1. AgAs2BiSe6, 2D slab, cell parameters taken from AgP2BiSe6: revTPSS hole conductivity effective mass (directional harmonic mean) 0.291 m₀
2. corundum-type Mg4Ta2O9, at 6 gigapascals: GGA-PBEsol (remark: doubtful) hole conductivity effective mass (directional harmonic mean) 1.262 m₀
3. BeHgSnSe4 (I-4, no. 82): MN15-L hole conductivity effective mass (directional harmonic mean) 0.316 m₀
4. Mg2Pb3S3Se2 (Imm2, no. 44), (001)-plane biaxial strain: -1%: GGA-PBEsol hole conductivity effective mass (directional harmonic mean) 0.229 m₀, energy relative to the unstrained structure 1.750 meV atom⁻¹, avg. in-plane stress (+ = tension) -1.156 GPa
5. guanajuatite (bismuth(III) selenide), uniaxially strained by +1.5% along [010]: GGA-PBEsol hole conductivity effective mass (directional harmonic mean) 0.324 m₀, energy relative to the unstrained structure 1.060 meV atom⁻¹, σ (uniaxial, tension positive) 0.836 GPa [experiment: unstrained Bi2Se3 (R-3m): hole mass 0.12 m_e]
6. InF3 (indium fluoride) (R-3c, no. 167), (0001)-plane biaxial strain: -2%: GGA-PBEsol (remark: doubtful) hole conductivity effective mass (directional harmonic mean) 2.996 m₀
7. ordered Mg0.25Cd0.75S (R3m, no. 160): GGA-PBEsol hole conductivity effective mass (directional harmonic mean) 0.377 m₀
8. 3R-Lu2CCl2, at 2 gigapascals: r2SCAN+D4 hole conductivity effective mass (directional harmonic mean) 0.952 m₀
9. MnAlBSnO6 (R3, no. 146): r²SCAN (remark: doubtful) hole conductivity effective mass (directional harmonic mean) 3.254 m₀
10. SrSnS2 (R-3m, no. 166): r²SCAN hole conductivity effective mass (directional harmonic mean) 0.375 m₀, structural energy difference relative to the Amm2 form 56.96 meV atom⁻¹
11. InGa4AlSb6 (Pmm2): r²SCAN hole conductivity effective mass (directional harmonic mean) 0.080 m₀, median ħω of optical transitions 3.426 eV
12. ordered Hf0.75Zr0.25O2 (R-3m, no. 166), at 10 gigapascals: GGA-PBEsol hole conductivity effective mass (directional harmonic mean) 0.702 m₀